{"compound": "platinum monosilicide", "space_group": "Pnma, orthorhombic", "system": "off-center B on the Pt site", "method": "DFT-PBEsol", "remark": "not checked against measurements; the crystal distorts easily, so it may depend on the cell; a host atom left its site as it relaxed", "defect formation energy relative to the lowest-energy B site at the Pt-rich limit where a native defect becomes spontaneous [eV]": 1.28, "defect formation energy relative to the lowest-energy B site at the Si-rich limit where a native defect becomes spontaneous [eV]": 0.00, "defect formation energy relative to the lowest-energy B site, with chemical potentials halfway between their extremes [eV]": 0.31}
{"compound": "elemental tantalum", "space_group": "Im-3m, cubic", "system": "B_i defect", "method": "DFT (r2SCAN)", "remark": "not checked against measurements", "defect formation energy relative to the lowest-energy B site [eV]": 0.00}